VMnFeMg (P42/mmc) by r²SCAN-L (remark: doubtful) → DOS within ~0.4 eV of EF 0.690 states/eV per atom, electron spin polarization in an energy window around EF -6.48 %, highest spin moment of any atom 3.316 μ_B
MoPt2S12WZr2 (C2) by rev-vdW-DF2 → atomic volume 20.2 Å^3/atom
Ba2CdO6Se (Fm-3m) by DFT (r2SCAN) → incompressibility 130 GPa
C6H8Cl2N2Pd (P2/c) by SevenNet-l3i5 (machine-learned potential) (remark: doubtful: it includes the strain energy of another functional's geometry) → formation enthalpy -0.26 eV atom⁻¹
Pt2Ni3Pb4 (P3m1) by r²SCAN-L → DOS within ~0.2 eV of EF 0.555 states/eV per atom
FeK2O6Se2 (R-3m) by DFT (r2SCAN) → highest spin moment of any atom 3.589 μ_B
NiPdPt2Zr4 (Pm), biaxial ε∥ = +1.6%, (001) plane by DFT (r2SCAN) → DOS within ~0.2 eV of EF 0.705 states/eV per atom, E(ε) − E(0) 4.849 meV atom⁻¹, mean in-plane normal stress in the tension-positive convention 2.623 GPa
IrNiSr (Imma), -1.6% [100] uniaxial strain by hybrid DFT (HSE06) → DOS within ~0.2 eV of EF 0.440 states/eV per atom, E(ε) − E(0) 2.397 meV atom⁻¹, uniaxial tensile stress (negative in compression) -2.672 GPa
HfV4Zr (Cm) by optPBE-vdW → DOS within ~0.4 eV of EF 1.638 states/eV per atom
Mn2Fe2Ni3 (R3m), at 5 GPa by PET-OMat-S (machine-learned potential) → atomic volume 10.4 Å^3/atom
Cd3MgTe6Zn2 (P3m1) by DFT-PBEsol → harmonic mean of the directional hole effective masses 0.240 m0, Voigt–Reuss–Hill shear modulus 15.11 GPa, Young's modulus (Voigt–Reuss–Hill average) 40.52 GPa, C11 62.77 GPa, C12 32.76 GPa
InMg5Pd (P4/mmm) by MACE-MPA-0 (machine-learned potential) → C44 29.88 GPa, isotropic Poisson ratio (VRH) 0.279, longitudinal acoustic velocity (polycrystalline average) 4.407 km s⁻¹, transverse elastic wave velocity in the polycrystal 2.441 km s⁻¹, Debye temperature (elastic) 290.1 K
ReTa2 (I4/mmm), in the unit cell of Ta2Cr by HSE12 → Debye temperature (elastic) 400.0 K
Fe3Pt2Pd5 (P4/mmm) by DFT (LDA) (remark: doubtful) → DOS within ~0.2 eV of EF 0.876 states/eV per atom, electron spin polarization in an energy window around EF -10.43 %, highest spin moment of any atom 2.928 μ_B
Nb3W2Mo3 (Immm) by DFT-PBEsol → DOS within ~0.2 eV of EF 0.461 states/eV per atom
CdMnSe2 (Cm), biaxial ε∥ = +1.6%, (001) plane by DFT (r2SCAN) → cell length a 7.441 Å, b 4.327 Å, unit-cell edge length c 7.269 Å, calculated density 4.910 g/cm^3, mean NN distance 2.578 Å, minimum first-shell coordination distance d_min of Mn 2.542 Å